Simulation summary

r²SCAN+U run on V25O32 (P1) finished: calculated density = 4.98 g/cc, energy relative to competing phases = 11 meV per atom
r²SCAN run on Fe3Zr2Ge (P63/mmc) finished: calculated density = 7.75 g/cc, energy relative to competing phases = 40 meV per atom, atomization energy per atom = 5.27 eV per atom, density of states at the Fermi level = 0.45 per eV per atom